Calculated properties

r²SCAN with HSE06 band edges predicts that substitutional S on the Cl site in Tm₄O₄(BO₃)Cl in P2₁/c has an unpaired electron number in the q = +3 state of 0.00, an unpaired electron number in the q = +1 state of 0.00, an unpaired electron number in the q = 0 state of 1 and an unpaired electron number in the q = -1 state of 0.00.

r²SCAN with HSE06 band edges predicts that interstitial Cu in CuNbO3 in C2/m (remark: further charges may be stable) has an unpaired electron number in the q = +1 state of 0.00 and an unpaired electron number in the q = 0 state of 1.

r²SCAN with HSE06 band edges gives a Hg antisite on the Sr site in SrHg₂O₂Cl₂ in P2₁/c an unpaired electron number in the q = +1 state of 1 and an unpaired electron number in the q = 0 state of 0.00.

r²SCAN with HSE06 band edges gives an O-site vacancy in Ca₂TiO₄ in Pnma (site 4c at 0.05 0.25 0.72) (remark: further charges may be stable) an unpaired electron number in the q = +2 state of 0.00, an unpaired electron number in the q = +1 state of 1 and an unpaired electron number in the q = 0 state of 0.00.

r²SCAN with HSE06 band edges predicts that substitutional La on the Sr site in BaSr₂AlO₄F in I4/mcm (remark: further charges may be stable) has an unpaired electron number in the q = +1 state of 0.00 and an unpaired electron number in the q = 0 state of 1.

r²SCAN with HSE06 band edges gives substitutional Al on the Si site in Mg₂SiO₄ (dimagnesium silicate) in Cmc2₁ (remark: further charges may be stable) an unpaired electron number in the q = 0 state of 1 and an unpaired electron number in the q = -1 state of 0.00.

r²SCAN+rVV10 with HSE06 band edges gives B in an interstitial position in 2H-tungsten(IV) selenide (remark: further charges may be stable) an unpaired electron number in the q = +1 state of 0.00, an unpaired electron number in the q = 0 state of 1 and an unpaired electron number in the q = -1 state of 0.00.

r²SCAN+rVV10 with HSE06 band edges gives a Bi antisite on the As site in ordered Ca₃BiAs₀.₅P₀.₅ in P2₁/c an unpaired electron number in the q = +1 state of 1 and an unpaired electron number in the q = 0 state of 0.00.

r²SCAN+rVV10 with HSE06 band edges predicts that Cu in an interstitial position in B1 rubidium hydride has an unpaired electron number in the q = +3 state of 0.00, an unpaired electron number in the q = +2 state of 1, an unpaired electron number in the q = +1 state of 0.00 and an unpaired electron number in the q = 0 state of 1.

r²SCAN+rVV10 with HSE06 band edges predicts that substitutional Mg on the In site in BiInTeS₂ in P2₁/m has an unpaired electron number in the q = +1 state of 0.00, an unpaired electron number in the q = 0 state of 1 and an unpaired electron number in the q = -1 state of 0.00.

r²SCAN+rVV10 with HSE06 band edges gives substitutional Ge on the P site in AgP₁₅ in P1̄ (site 2i at 0.37 0.55 0.63) an unpaired electron number in the q = 0 state of 1 and an unpaired electron number in the q = -1 state of 0.00.

r²SCAN with HSE06 band edges predicts that N on Ge's site in hexagonal-diamond Ge in P63/mmc has an unpaired electron number in the q = 0 state of 1 and an unpaired electron number in the q = -1 state of 0.00.

r²SCAN+rVV10 with HSE06 band edges predicts that substitutional Cr on the Zn site in ordered Cd₀.₂₅Zn₀.₇₅Se in Amm2 (site 4e at 0.5 0.25 0.25) has an unpaired electron number in the q = +1 state of 3, an unpaired electron number in the q = 0 state of 4 and an unpaired electron number in the q = -1 state of 5.

r²SCAN with HSE06 band edges predicts that a Se-site vacancy in La₂Ag₂O₂TeSe in P4mm has an unpaired electron number in the q = +2 state of 0.00, an unpaired electron number in the q = +1 state of 1, an unpaired electron number in the q = 0 state of 0.00 and an unpaired electron number in the q = -1 state of 1.

r²SCAN with HSE06 band edges gives F on O's site in La3SbO3 in C2/m (site 4i at 0.31 0 0.59) an unpaired electron number in the q = +1 state of 0.00, an unpaired electron number in the q = 0 state of 1 and an unpaired electron number in the q = -1 state of 0.00.

r²SCAN with HSE06 band edges gives a P antisite on the Ga site in ordered Ga₀.₂₅Al₀.₇₅P in P4̄3m an unpaired electron number in the q = +2 state of 0.00, an unpaired electron number in the q = +1 state of 1, an unpaired electron number in the q = 0 state of 0.00 and an unpaired electron number in the q = -1 state of 1.